Within ωB97M-V//ωB97X-D3(BJ), the reactant adduct of the vapor-phase abstraction step Ti(CH$_{3}$)Cl$_{3}$ + H → Ti(CH$_{3}$)Cl$_{2}$ + HCl (multiplicity: doublet) (remark: not checked against measurements) is found to have an enthalpy change from the free reactants at 298 K of 2.6 kJ/mol.